crystal  space group  system  functional  remark  result
Lu5Ge3O  P63/mcm, hexagonal  -  AM05  -  density of states within about 0.4 eV of the Fermi level 0.339 states/eV per atom
CsNaTlBi  R3m  Sn substituting for Bi, 1 in 8  SCAN+rVV10  doubtful: it includes the strain energy of another functional's geometry  substitution energy 0.9 eV
BaPtZn  P63/mmc  Al substituting for Zn, 1 in 12  DFT-HSE06  -  substitution energy -0.3 eV
V10Mn  C2/m  -  DFT-HSE06  -  computed band gap 0.0 eV
(010) Ti2TaRu3 surface  Cmmm, orthorhombic  13.0 Å thick  CHGNet 0.3.0 (machine-learned potential)  -  surface energy 0.9 J/m2
MgCd3Zn2Se6  Cm  -  DFT-r2SCAN  -  formation energy -0.9 eV/atom
SrHf14Si9  P1, triclinic  widely separated impurity pair  DFT-PBEsol  doubtful: the reference from which the result counts may be unsound  interaction energy of the pair (negative for attraction) 1.058 eV
CdZn7S6Se2  P1, triclinic  neutral V_Zn defect (site 5 of 7), 32-atom supercell, referenced to the pure elements  r2SCAN+D3(BJ)-ATM  doubtful: it includes the strain energy of another functional's geometry  formation energy 3.9 eV
Y3Zr2N4  P-3m1, trigonal  -  HSE12s  -  density of states within about 0.4 eV of the Fermi level 0.335 states/eV per atom
NiSn6Bi  C2/m, monoclinic  -  DFT-r2SCAN  -  volume 29 Å³/atom
Na2ZnCl2Br2  Cmmm  -  PET-OMat-S (machine-learned potential)  -  volume 26 Å³/atom
Ca2CrN3  P-1  (100) surface, 14.1 Å film  DFT-PBEsol  -  surface energy 1.1 J/m2
(100) ordered SnS0.2Se0.8 surface  I4/mmm, tetragonal  8.4 Å thick  TM  -  electron affinity 3.8 eV
MgLaCu2Ga2  C2/m, monoclinic  neutral V_La defect, supercell of 24 atoms  DFT-r2SCAN  -  density of states within about 0.4 eV of the Fermi level 0.485 states/eV per atom
RbAuC2  P4/mmm, tetragonal  neutral Cu_i defect, supercell of 32 atoms  DFT-HSE06  doubtful  net spin moment of the cell 0.000 μB; largest spin moment on one atom 0.000 μB
(10-10) VMoSi surface  P-62m, hexagonal  17.2 Å thick  DFT (LDA)  doubtful: it includes the strain energy of another functional's geometry  surface energy 3.0 J/m2